DFT results

crystal & space group & system & experiment & method & calculated minimum direct energy gap [eV] \\
\hline
monoclinic NaCuO2 (010) & #12 & slab thickness = 8.3 Å & - & WC & 0.519 \\
rhombohedral ScInO3 (11-20) & #161 & slab thickness = 10.7 Å & - & SCAN & 2.863 \\
tetragonal Ba3ZnP2S (110) & #123 & slab thickness = 6.6 Å & - & HSE06@PBE & 1.498 \\
rhombohedral ordered Sn0.25Si0.75 & #160 & - & - & HSE06@PBE & 0.817 \\
monoclinic CdHgZnTe3 (010) & #8 & slab thickness = 6.9 Å & - & HSE06@PBE & 1.902 \\
orthorhombic Sb2Se3 & #62 & - & smallest direct gap = 1.22 eV & HSEsol & 1.232 \\
monoclinic B4N3P (010) & #8 & slab thickness = 4.1 Å & - & DFT-PBEsol & 1.652 \\
wurtzite MgS (10-10) & #186 & slab thickness = 7.0 Å & - & DFT (LDA) & 3.250 \\